formula, space group, system, theory, remark, result
amorphous Ga-Zn mixed oxide with a molar Ga-to-Zn ratio of 5:1, -, "O atom (bonded to 3 Ga and 1 Zn; 3.37 Å from the defect) at interstitial H (charge -1; as a hydroxyl; nearest metals Zn at 2.2 Å, Ga at 2.6 Å, Ga at 2.7 Å, Ga at 2.8 Å and Ga at 2.9 Å)", r2SCAN, such values missed their lab check; a learned potential made the glass; metals trap two of the electrons; includes a lasting rearrangement of the glass, nuclear quadrupole coupling constant C_Q of ¹⁷O -3.18 MHz; quadrupolar asymmetry parameter ηQ 0.75
Al2Au, #225, "freestanding 1.7-nm-thick (110)-oriented thin film, 8 atomic layers thick, [1-10] transport at 300 K, states projected onto atom-centered spheres", r2SCAN, -, "ballistic conductance projected onto layer 1 from the top (Al + Au), normalized to the total 15.2 %; ballistic conductance projected onto layer 2 from the top (Al + Au), normalized to the total 11.9 %; ballistic conductance projected onto layer 3 from the top (Al + Au), normalized to the total 12.1 %; ballistic conductance projected onto layer 4 from the top (Al + Au), normalized to the total 10.9 %"
gaseous GaMe2F, -, name: fluorodimethylgallium, binary-encounter-Bethe (BEB) theory on G0W0 levels//ωB97X-D3(BJ), not checked against measurements, total ionization cross section at an incident electron energy of 100 eV 10.3 Å²; total ionization cross section at an incident electron energy of 200 eV 8.66 Å²; total ionization cross section at an incident electron energy of 500 eV 5.47 Å²; total ionization cross section at an incident electron energy of 1000 eV 3.46 Å²
SiH2I2* → SiH2I* + I* on the Si-terminated tetragonal WSi2(112) surface with 4.8 CH3/nm² preadsorbed, -, lateral cell area: 1.24 nm², r2SCAN+rVV10//rev-vdW-DF2, "the same calculation in rev-vdW-DF2 missed its lab check on clean surfaces' barriers; the barrier may be too high, as the path starts above the reactants' lowest state; the surface itself rearranges; the layer rearranges into a higher form than its reference, and a lower one may exist", activation energy (Ea) relative to the adsorbed reactant state 1.43 eV; transition-state energy referenced to the vapor-phase reactant 1.07 eV
HCOOH* dissociation to COOH* + H* on N(CH3)2/Mo(321) with 3.6 N(CH3)2 species/nm², -, lateral cell area: 1.11 nm², r2SCAN+rVV10//rev-vdW-DF2, the same calculation in rev-vdW-DF2 missed its lab check on clean surfaces' barriers; any barrier to entering the layer is left out, transition-state energy referenced to the vapor-phase reactant -1.64 eV
β-Ga2O3, #12, "H_i–O_i pair, total magnetic moment 0 μB for q = +1 and 1 μB for q = 0", HSE06, one charge is never the lowest (negative U), (1+/0) level relative to the valence band maximum 3.12 eV; (1+/0) level's depth below the conduction band minimum 1.09 eV
amorphous Al2O3 layer between (110)-oriented molybdenum electrodes with an additional 6.2 oxygen atoms per square nanometre, -, added C atom (bonded to 5 Mo at 1.97 to 2.18 Å; in the electrode's outer plane) at interstitial C (in the electrode's outer plane) in a stack, r2SCAN, "one small model of the interface; the stack has a lower, rebuilt form; includes a wider rearrangement of the stack", ground-state Bader charge of C -1.47 e
zincite (OZn), -, "N_O–Si_Zn pair, charge +1, Cs symmetry, local vibrational mode: the 4th highest of 10", r2SCAN, -, KE(O)/KE(mode) for O at 1.69 Å from defect Si (maximum over 3 such atoms) 0.30; mode kinetic energy fraction on O at 1.69 Å from the defect Si atom (2nd highest value among 3 such neighbors) 0.27; KE(O)/KE(mode) for O at 1.69 Å from defect Si (3rd highest ratio of 3 such atoms) 0.25; mode kinetic energy fraction on the defect Si 0.09; mode kinetic energy fraction on the defect N 0.07